| Formula | Symmetry | Method | net magnetization [Bohr magnetons per atom] | measured |
|---|---|---|---|---|
| Be₃FeOs₂ | P6₃/mmc | DFT (r2SCAN) | 0.00 | - |
| Ni₂Pt₉Ti | P4/mmm | DFT (r2SCAN) | 0.00 | - |
| AlCrW | P3m1 | DFT (r2SCAN) | 0.00 | - |
| F₉H₃Np | Cc | r2SCAN+rVV10 | 0.08 | - |
| BiO₆PdPt | P-31c | DFT (r2SCAN) | 0.00 | - |
| Am₂CrO₆Ta | C2/m | r2SCAN+U | 1.10 | - |
| Mn₂Sn | P6₃/mmc | DFT (r2SCAN) | 0.00 | saturation moment per atom = 0.9 μB |
| CInTiV | P-3m1 | DFT (r2SCAN) | 0.00 | - |
| CoMnCr2O6 | R3 | r2SCAN+U | 0.60 | - |
| MnPd₅Sn | P4/mmm | DFT (r2SCAN) | 0.63 | - |
| Cs₂MnPo₂ | Ibam | r2SCAN+rVV10 | 0.00 | - |
| Na₃NiO₈Pd₃ | C2/m | r2SCAN+U | 0.00 | - |
| C₃Cu₃Mn₄Y₂ | C2/c | DFT (r2SCAN) | 0.00 | - |
| Al₂Br₈Ti | C2/c | r2SCAN+U+rVV10 | 0.00 | - |
| ordered RbGdTe₀.₅S₁.₅ | P3m1 | r2SCAN+rVV10 | 0.00 | - |
| AgHf₂O₈Te | Cmmm | DFT (r2SCAN) | 0.00 | - |
| YZr | Pmmn | DFT (r2SCAN) | 0.09 | - |
| Cr2PSe6 | P-31m | r2SCAN+rVV10 | 0.00 | - |
| F₆Sn₂V | C2/m | r2SCAN+U+rVV10 | 0.00 | - |
| InMnNiRh | F-43m | DFT (r2SCAN) | 1.26 | - |
| Mg3MnTe4 | Pmn21 | r2SCAN+rVV10 | 0.00 | - |
| S₈V₅ | P312 | r2SCAN+rVV10 | 0.00 | - |
| O₆Ti₂V | P4₂/mnm | r2SCAN+U | 0.00 | - |
| Ba₂F₆Fe | Cmce | r2SCAN+U | 0.44 | - |